Formula, Space group, Theory, Calculated minimum direct energy gap [eV]
NaBC, P63/mmc, HSE06, 1.97
rhombohedral Ca3CoRhO6, R-3c, HSE06, 1.28